Simulation summary

Crystal, Space group, Functional, Result
Ag5AuZn2, Pbam, r2SCAN, average Bader volume per Ag atom 17.0 Å³; average Bader volume per Au atom 20.3 Å³; average Bader volume per Zn atom 13.3 Å³
KNdW2O8, C2/m, r2SCAN, average Bader volume per K atom 18.8 Å³; average Bader volume per Nd atom 16.1 Å³; average Bader volume per W atom 9.1 Å³; average Bader volume per O atom 14.3 Å³
KCm2F8, C2/m, r2SCAN, average Bader volume per K atom 19.3 Å³; ⟨V_Bader⟩(Cm) 15.2 Å³; average Bader volume per F atom 14.3 Å³
Cs2PbCe2Se6, C2/m, r2SCAN+rVV10, average Bader volume per Cs atom 39.2 Å³; average Bader volume per Pb atom 26.4 Å³; average Bader volume per Ce atom 19.7 Å³; average Bader volume per Se atom 38.7 Å³